Computed values

* ordered Cd0.2Hg0.8Te (space group R3m), (11-20) slab, 4.6 Å thick layer: DFT (PBEsol) average nearest-neighbour interatomic distance 2.749 Å, slab thickness between the outermost nuclei 2.840 Å, minimum interatomic distance 2.747 Å
* PdFeSi2 (space group P21): MACE-MPA-0 (machine-learned potential) volume per atom 12.2 Å³/atom
* LiNbO3-type FeGaO3: SCAN (remark: not the ground state) largest local spin magnetic moment μ_spin 4.148 μB; vs measured: FeGaO3 (Pc2_1n, Pna21): ordered moment 4.5 μB (for Fe, Fe2 site)
* Ga2TeSe, neutral Te-on-Ga antisite (next to 1 Ga and 3 Te) in a sheet, 36-atom cell, from the pure elements: DFT (PBEsol) (remark: doubtful) energy of formation 2.17 eV
* Sc5InYN7 (space group Cm): DFT (PBE) volume per atom 12.3 Å³/atom
* ordered W0.5Mo0.5Se2 (space group P-3m1), Sc_W, 1/6 substitution: PBE+D3(BJ) substitution energy -0.50 eV
* Ni2MnGe2 (space group Cmcm), (001) slab, 5.0 Å thick layer: DFT (PBE) E_surf 0.93 J m-2
* Au3In (space group Pmmn), (100) surface, 9.4 Å film: BLYP calculated electronic band gap 0.00 eV
* In8Te2Se5S (space group Pm): MACE-MPA-0+D3(BJ) (machine-learned potential) B0 25 GPa
* Nb2Ta2CN2 (space group F222): DFT (PBEsol) average DOS within approximately ±0.4 eV of the Fermi level 0.437 states/eV per atom
* Sn8ZnNi (space group C222), (100) slab, 12.9 Å thick layer: DFT (PBE) E_surf 0.51 J m-2
* WAlCN (space group P3m1), (11-20) slab, 4.7 Å thick layer: DFT (PBE) work function 4.01 eV